Computed values

ScNb2Rh9 (P4/mmm), N_i (q = 0), simulation box of 48 atoms
functional: BEEF-vdW
density of states within about 0.4 eV of the Fermi level: 0.720 states/eV per atom

CuInTe2 (copper indium telluride) (R3m), In_Cu (q = 0), 28-atom supercell, referenced to the pure elements
functional: HSE
remark: doubtful: it includes the strain energy of another functional's geometry
formation energy: 1.39 eV

Ca2Au4Ga3Sn (P-4m2), Sn_Ga (q = 0) (4-fold site), 30-atom supercell, referenced to the pure elements
functional: r²SCAN+SOC
formation energy: 0.28 eV

CV2, film, in (110) orientation,, approximately 7 Å thick, with Cr on the outermost V sites
functional: GGA-PBEsol
density of states within about 0.2 eV of the Fermi level: 0.902 states/eV per atom
spin polarisation near the Fermi level: 10.44 %
largest spin moment on one atom: 0.913 μB

Ti3Rh (Cmcm), Ta_Ti (site 1 of 2), 1 out of 24
functional: BEEF-vdW
density of states within about 0.4 eV of the Fermi level: 1.062 states/eV per atom

BaGe3 (I4/mmm), La substituting for Ba (12-fold site), 1 in 8
functional: HSEsol
density of states within about 0.4 eV of the Fermi level: 0.330 states/eV per atom

TaVW4Mo2 (P-4m2), Nb_Ta, 1 out of 4
functional: BEEF-vdW
substitution energy: 0.10 eV

BaNbRhO6 (P312), (11-20) surface, 7.9 Å film
functional: PBEsol+DMFT
remark: doubtful: differences from other cells or methods may come from unequal k-meshes, smearings or other settings
largest lasting moment of a d shell in the paramagnet: 0.134 μB
largest instantaneous moment of a d shell: 1.340 μB
mass enhancement of the quasiparticles: 1.006

Zr5In (P-62m), Hf_Zr (next to 2 In and 10 Zr), 1 out of 30
functional: r²SCAN+SOC
density of states within about 0.4 eV of the Fermi level: 0.905 states/eV per atom

Sc3AgRh2Ge3 (Amm2)
functional: r²SCAN
volume: 17.0 Å³/atom

GeSeS (Pc)
functional: TM
remark: doubtful: it includes the strain energy of another functional's geometry
formation energy: -0.35 eV/atom

L12 Fe3Pt (Pm-3m), Co_Fe, 1 out of 24
functional: PET-OMat-S (machine-learned potential)
substitution energy: -0.10 eV